Computed values

C6H4ClBi3 (P-1, triclinic) / rVV10 / E_f 0.5 eV/atom
Mn2HfZr2S8 (C2/m) / PET-OMat-S (machine-learned potential) / E_f -1.2 eV/atom
NiPdNa2H6 (P-3m1, trigonal) / OFR2 / E_f -0.2 eV/atom
SbVO4 (I41/a) / SCAN / E_f -2.0 eV/atom
PbCoLaN (P4/nmm, tetragonal) / DFT-r2SCAN / E_f -0.4 eV/atom
GaAgSc (P-62m, hexagonal) / DFT (LDA) (remark: doubtful: it includes the strain energy of another functional's geometry) / E_f -0.5 eV/atom
Ga4Pd3Pt (R3, rhombohedral) / DFT-HSE06 (remark: doubtful: it includes the strain energy of another functional's geometry) / E_f -0.8 eV/atom
Al8Cu4U (I4/mmm, tetragonal) / DFT-r2SCAN (remark: doubtful: the cell isn't fully relaxed) / E_f -0.3 eV/atom
BaSr4Mg (Amm2) / PET-OMat-S (machine-learned potential) / E_f 0.1 eV/atom
HfCo6Sn (P4/mmm) / DFT (LDA) (remark: doubtful: it includes the strain energy of another functional's geometry) / E_f -0.1 eV/atom
In2PAs (P4/mmm) / DFT-HSE06 (remark: doubtful: it includes the strain energy of another functional's geometry) / E_f 0.0 eV/atom
PbCdTe2 (P4/mmm, tetragonal) / DFT-r2SCAN / E_f -0.4 eV/atom
PtSe (R-3m, rhombohedral) / PET-MAD-S 1.6 (machine-learned potential) (remark: doubtful: it includes the strain energy of another functional's geometry) / E_f -0.3 eV/atom
Ga3In3P2Sb4 (Cm) / PET-OMAD-S (machine-learned potential) / E_f -0.1 eV/atom
Pd2ScMg (Cmmm, orthorhombic) / DFT-r2SCAN / E_f -0.8 eV/atom
BiPdRh (P4/nmm, tetragonal) / DFT (LDA) / E_f -0.2 eV/atom
Mg2WMo (P4mm) / MACE-MPA-0 (machine-learned potential) / E_f 0.3 eV/atom
ZnAgCr4O8 (F-43m, cubic) / r2SCAN+rVV10 / E_f -2.0 eV/atom
CrVP8 (C2, monoclinic) / DFT-r2SCAN (remark: doubtful: a missing or small moment may come from starting with too little spin, or none) / E_f -0.3 eV/atom
TaO2 (P-3m1, trigonal) / r2SCAN+D3(BJ) / E_f -2.5 eV/atom
ZnNi2Mn (R-3m, rhombohedral) / SOGGA11 (remark: not the ground state; doubtful: it includes the strain energy of another functional's geometry) / E_f -0.1 eV/atom
Hg4BeS5 (P3m1, trigonal) / DFT-PBEsol / E_f -0.3 eV/atom
SrCoNiP2 (C2) / MACE-MPA-0 (machine-learned potential) / E_f -0.8 eV/atom
SnPdAg2 (P3m1, trigonal) / PET-OMat-S (machine-learned potential) / E_f -0.1 eV/atom
Zr2TiGe6 (C222) / DFT-PBEsol / E_f -0.6 eV/atom
Ni2Li7 (P-31m, trigonal) / BEEF-vdW / E_f 0.0 eV/atom
C2H6Hg (P21/c) / HSE06+D3(BJ) (remark: doubtful: it includes the strain energy of another functional's geometry) / E_f 0.0 eV/atom
Pb4GeTe5 (I4, tetragonal) / optB88-vdW (remark: doubtful: it includes the strain energy of another functional's geometry) / E_f -0.4 eV/atom
Na3Ba3Sb2Bi (P-62m, hexagonal) / DFT-HSE06 / E_f -1.0 eV/atom
CsNa2Sb (Fm-3m) / DFT-PBEsol / E_f -0.4 eV/atom
Ag5PO4Se (P4/nmm) / MACE-MPA-0 (machine-learned potential) / E_f -0.9 eV/atom
SnMnAgSe4 (Imma, orthorhombic) / DFT-HSE06 (remark: doubtful) / E_f -0.5 eV/atom